Calculated properties

We ran r2SCAN meta-GGA on Mg₄Rh₃Ag (R-3m) and found that its formation energy is -0.44 eV/atom.
We ran r2SCAN+rVV10 on Rb₆AlSb₃ (P2₁/m) and found that its formation energy is -0.57 eV/atom.